First-principles data

rhombohedral Sc₂N (space group R3̄m, No. 166) by PBEsol => atomic volume 15.7 A^3/atom
Bi4SeTe5 (space group R-3m), +0.8% uniaxial strain along [1-100] by GFN1-xTB (tight binding) => atomic volume 29.4 A^3/atom